DFT results

the reaction MoCl4* + SiH3* → MoCl3* + SiH3Cl* on Si-terminated Mo3Si(110) by rev-vdW-DF2 (remark: this method puts whole depositions too far uphill) => energy change of the surface reaction, each species adsorbed on its own -0.54 eV